Simulation summary

Compound, Case, Theory, Remark, Stable charge state at the Si VBM [e], Stable charge state at the Si CBM [e]
V_O near the HfSiO4/Si(001) interface, "in amorphous HfSiO4, 7.1 Å from interface 1 (HfSiO4 on the top Si(001) surface), site bonded to 2 Hf and 1 Si", hybrid DFT (HSE06), one site in one model; shallow levels aren't counted; a nearby site is lower; a lower state of another sort isn't counted; a lower structure may be missing, 2, 0.00
H_i near the interfaces of the Hf0.5Zr0.5O2/SiO2/Si(001) stack, "d = 1.7 Å into a-SiO2 from the first SiO2/Hf0.5Zr0.5O2 interface (interface 2), 1×O in the +1 state, 2×Hf in the -1 state", hybrid DFT (HSE06), one site in one model; shallow levels aren't counted; its depth differs with its charge, 1, -1
S_Si close to the Si3N4–Si(001) interface, "z = 3.3 Å into Si, with z = 0 at interface 1", DFT (r2SCAN), one site in one model; shallow levels aren't counted, 2, 1